Simulation summary

1. wurtzite aluminum nitride (#186), (Mg$_\text{Al}$–Ca$_\text{Al}$) defect complex, charge 0, spin 1, about Cs symmetry, nucleus: Al with 4 N at 1.86 to 1.94 Å, 1.94 Å from the atom with the most spin: hybrid DFT (HSE06) (remark: the ground state is unsure; the isotropic part lacks core polarization) principal ²⁷Al hyperfine value (smallest in size) -9.81 MHz, principal ²⁷Al hyperfine value (middle in size) -11.1 MHz, principal ²⁷Al hyperfine value (largest in size) -11.4 MHz
2. alpha-alumina, Tc$_\text{Al}$, charge +1, spin 3/2, about C3 symmetry, nucleus: Al with 6 O at 1.82 to 2.05 Å, 2.72 Å from the atom with the most spin: hybrid DFT (HSE06) (remark: the isotropic part lacks core polarization) principal ²⁷Al hyperfine value (smallest in size) -0.43 MHz, principal ²⁷Al hyperfine value (middle in size) -0.43 MHz, principal ²⁷Al hyperfine value (largest in size) 1.84 MHz